DFT results

Task: estimate the DFT-HSE06 result for the Ir(Ge) defect in ordered Ge0.25Si0.75 (P-4m2, No. 115) (an ordered alloy).
Answer: minimum Ir–Si interatomic distance in charge state 0 2.31 angstrom, Ir displacement from the ideal lattice site, charge state 0 0.05 angstrom, minimum Ir–Si interatomic distance in charge state -1 2.29 angstrom and Ir displacement from the ideal lattice site, charge state -1 0.06 angstrom